DFT results

[r2SCAN] BaSr₃Se₃Te in No. 71: formation energy from the elements = -2.25 eV atom⁻¹
[mBEEF] Ca₂WO₅ in No. 5: formation energy from the elements = -2.93 eV atom⁻¹